{"compound": "rhombohedral cadmium mercury zinc sulfide (Cd₃HgZnS₅)", "space_group": "R3m, rhombohedral", "method": "r2SCAN+D3(BJ)-ATM", "cell volume per atom [Å^3/atom]": 24.0}
{"compound": "tetragonal LaScGa₆ intermetallic", "space_group": "P4/mmm, tetragonal", "system": "Ge substituting for Ga (Ge_{Ga}) (next to 8 Ga, 2 La and 2 Sc), 1/24 substitution", "method": "DFT-r2SCAN", "remark": "doubtful: the cell, or its vacuum, may be too small for this result", "average distance from the dopant site to its 12 nearest neighbors [angstrom]": 3.105}
{"compound": "tetragonal MgZrNi₂ intermetallic", "space_group": "P4/mmm, tetragonal", "method": "DFT-PBEsol", "calculated E_gap [eV]": 0.00}
{"compound": "chalcopyrite silver indium ditelluride", "system": "Hf substituting for Ag (Hf_{Ag}), 1/10 substitution", "method": "DFT-r2SCAN", "remark": "doubtful: the moment doesn't fit the electron count, so bands are partly filled on this k-mesh", "total spin magnetic moment of the cell [μ_B]": 2.245, "maximum local spin moment [μ_B]": 0.796}
{"compound": "triclinic Li₃Tl₁₂SF₁₄", "space_group": "P1, triclinic", "method": "PBEsol+D3(BJ)", "maximum local spin moment [μ_B]": 0.377}
{"compound": "orthorhombic hafnium titanium selenide (HfTiSe₄)", "space_group": "Imma, orthorhombic", "system": "(110) surface plane, 7.7 Å thick film", "method": "HISS", "ionisation energy [eV]": 6.18}
{"compound": "tetragonal Co₃Ga₂Al intermetallic", "space_group": "P4/mmm, tetragonal", "system": "(110) surface plane, 8.0 Å thick film", "method": "r2SCAN+rVV10", "remark": "doubtful: it includes the strain energy of another functional's geometry", "surface energy [J/m^2]": 2.20}
{"compound": "orthorhombic Sn₂Cd₂S₂TeSe", "space_group": "Pmm2, orthorhombic", "method": "DFT-r2SCAN", "volumetric mass density [g/cc]": 6.009, "average distance from each atom to its closest neighbor [angstrom]": 2.801, "mean interatomic distance between selenium and its 6 nearest neighbouring atoms [angstrom]": 2.981, "mean interatomic distance between tellurium and its 6 nearest neighbouring atoms [angstrom]": 3.023}
{"compound": "orthorhombic titanium vanadium germanide (Ti₂VGe₆)", "space_group": "C222, orthorhombic", "system": "(001) surface plane, 20.0 Å thick film", "method": "MS-PBEl", "work function [eV]": 3.84}
{"compound": "tetragonal RuNi₄ intermetallic", "space_group": "I4/m, tetragonal", "system": "(110) surface plane, 4.0 Å thick film", "method": "DFT-r2SCAN", "work function [eV]": 4.60}
{"compound": "monoclinic Fe₅Pt₄Pd intermetallic", "space_group": "P2/m, monoclinic", "system": "Al substituting for Fe (Al_{Fe}) (next to 4 Fe, 2 Pd and 6 Pt), 1/20 substitution", "method": "DFT-r2SCAN", "remark": "doubtful", "substitutional energy [eV]": -1.72}
{"compound": "monoclinic yttrium scandium telluride (YScTe₄)", "space_group": "C2/c, monoclinic", "method": "DFT (LDA)", "calculated E_gap [eV]": 0.00}
{"compound": "tetragonal Mg₄ZnIn₅ intermetallic", "space_group": "P4/mmm, tetragonal", "system": "(110) surface plane, 4.5 Å thick film", "method": "DFT-HSE06", "calculated E_gap [eV]": 0.00}
{"compound": "Ba2LaRuO6", "space_group": "P-1", "system": "Lu substituting for Ba, 1 in 6", "method": "DFT-HSE06", "remark": "not the ground state", "calculated HOMO-LUMO energy gap ΔEHL [eV]": 0.318, "total spin magnetic moment of the cell [μ_B]": 8}
{"compound": "Co4ZrNbGe4", "space_group": "Cmmm", "method": "DFT-PBEsol", "bulk modulus B0 [GPa]": 188}
{"compound": "VO", "space_group": "R-3m", "system": "(11-20) surface, 6.6 Å film", "method": "DFT-PBEsol", "remark": "doubtful", "average DOS within approximately ±0.2 eV of the Fermi level [states/eV per atom]": 0.628, "spin polarization near EF [%]": 33.40, "maximum local spin moment [μ_B]": 1.465}
{"compound": "AlGa5Te6", "space_group": "Cm", "method": "rVV10", "remark": "doubtful: it relaxed to a cell whose proportions differ from the given one's by over 8%", "cell volume per atom [Å^3/atom]": 31.8}
{"compound": "rhombohedral VZn₃Ga₃ intermetallic", "space_group": "R3̄m, rhombohedral", "method": "DFT-HSE06", "bulk modulus B0 [GPa]": 100}
{"compound": "monoclinic tungsten titanium vanadium carbide (WTi₂VC₄)", "space_group": "C2/m, monoclinic", "system": "(010) surface plane, 4.5 Å thick film", "method": "DFT-PBEsol", "calculated E_gap [eV]": 0.00}
{"compound": "monoclinic Al₃BAsP₃", "space_group": "Cm, monoclinic", "method": "DFT-r2SCAN", "volumetric mass density [g/cc]": 2.881, "average distance from each atom to its closest neighbor [angstrom]": 2.190, "cell parameter a [angstrom]": 12.41, "lattice parameter b [angstrom]": 3.735, "lattice parameter c [angstrom]": 6.541, "conventional-cell β [degrees]": 99.38}
{"compound": "YPd3Au4", "space_group": "C2/m", "system": "neutral Y-on-Pd antisite (next to 8 Au and 4 Pd), 32-atom cell", "method": "DFT-PBEsol", "average DOS within approximately ±0.4 eV of the Fermi level [states/eV per atom]": 0.422}
{"compound": "trigonal calcium indium germanide (Ca₃In₄Ge₂)", "space_group": "P31m, trigonal", "system": "neutral native Ge interstitial (Geᵢ), periodic cell with 27 atoms", "method": "DFT-PBEsol", "average DOS within approximately ±0.4 eV of the Fermi level [states/eV per atom]": 0.372}
{"compound": "tetragonal Ru₂Al₃ intermetallic", "space_group": "I4/mmm, tetragonal", "system": "As substituting for Al (As_{Al}) (next to 6 Al and 8 Ru), doped with 6.67% arsenic", "method": "DFT-HSE06", "average DOS within approximately ±0.4 eV of the Fermi level [states/eV per atom]": 0.171}
{"compound": "NbS2F2", "space_group": "P-1", "system": "sheet, 2 layers", "method": "r2SCAN+D3(BJ)", "ionisation energy [eV]": 5.67}